Computed values

| Formula | Space group | Case | measured | Functional | Result |
|---|---|---|---|---|---|
| diamond (111) terminated with 2/3 H and 1/3 Br under −1.5% strain | - | - | - | HSE06 | ionisation energy 5.58 eV |
| TON-SiO2 (9 –CF2– linkers) | - | - | - | PBE perturbation theory | refractive index 1.552 |
| NC–Si–NH–Si(O)–PH2 dimers at −1% strain | - | - | - | Quantum ESPRESSO (PBE, equivalent core) | ΔE_B(N 1s) -1.07 eV; ΔE_B(Si 2p) of the left atom 1.36 eV |
| CsLiF2 | #15 | - | - | r2SCAN | STH binding energy 1.59 eV; hole polaron level above the VBM 4.31 eV |
| Hf2CuCd | P4/nmm | - | - | r2SCAN | net magnetization 0.0 μ_B/atom |
| GaAs–GaP mixed crystal with 5% GaP and Mg impurities at a density of 10^17 cm⁻³ (growth conditions: 750 °C, anion share 0) | - | - | - | Our DFT code (r2SCAN) | common logarithm of the number of holes per cubic centimeter 17.15; log10 of the solid solubility limit in atoms/cm³ 18.88; supersaturation expressed as a chemical potential difference -0.540 eV |
| Li2CdSe2 | #115 | - | - | r2SCAN+rVV10 | mean atomic volume 22 Å^3/atom |
| +1% strained Pd(111) with a surface layer of Pt | - | - | - | RPBE | d-band center -1.98 eV; minimum exchange energy with the second layer -0.05 eV |
| Pb5O4I2 | #12 | - | - | r2SCAN+rVV10 | theoretical density 8.24 g/cm³; energy above the lowest-energy combination of other phases 32 meV/atom; cohesive energy E_c 3.84 eV/atom |
| YRhSb | #62 | - | - | r2SCAN | mean atomic volume 21 Å^3/atom |
| CuBe3Al2 | #166 | - | - | r2SCAN | net magnetization 0.0 μ_B/atom |
| niobium (Nb) | #229 | (321)-oriented surface | Nb (Im-3m): mean surface energy 2.1 J/m² (high temperature, near melting point) | PBE | E_surf 2.3 J/m2 |